Crystal & Case & Theory & Remark & Result \\
\hline
amorphous SiO2 with 4.1 OH per nm² & reaction O-H* + Si3H8 → O-SiH2(SiH3)* + SiH4 (first ligand exchange), 1.45 nm² cell & transition-state theory on HSE06-D3(BJ)//r²SCAN+rVV10 & r2SCAN+rVV10 missed its lab check on barriers; one patch of a glass that a learned potential made & log10 k for the surface reaction of the adsorbed reactant (k in s⁻¹, 300 °C) -4.3; log10 k for the surface reaction of the adsorbed reactant (k in s⁻¹, 400 °C) -1.9 \\
otherwise clean Ge(001)-(2×1) surface & reaction PHC(CH3)3* → PC(CH3)3* + H* (decomposition of an adsorbed fragment; the group's H moves to a surface Ge atom that is three or more bonds from its site, and its P atom bonds to a surface Ge atom that is two bonds from its site) at the two atoms of one dimer (Ge-PHC(CH3)3 and Ge-H), 2.56 nm² surface cell & transition-state theory on RPBE//r²SCAN+rVV10 & r2SCAN+rVV10 missed its lab check on barriers & log10 of the rate coefficient for crossing the barrier, in s⁻¹, at 300 °C 3.4; log10 of the rate coefficient for crossing the barrier, in s⁻¹, at 400 °C 4.8; log10 of the rate coefficient for crossing the barrier, in s⁻¹, at 500 °C 5.9 \\